Q: What does rVV10 give for Li2HfI6 (R-3)?
A: The atomic volume is 34 A^3/atom.

Task: estimate the PET-OMAD-S (machine-learned potential) result for Zn5STe4 (Imm2).
Answer: atomic volume 26 A^3/atom

Task: estimate the DFT (PBEsol) result for Cu5InP (P4/mmm).
Answer: atomic volume 13 A^3/atom

Task: estimate the PBEsol+D3(BJ) result for MgZn4S3Se2 (R3m).
Answer: atomic volume 21 A^3/atom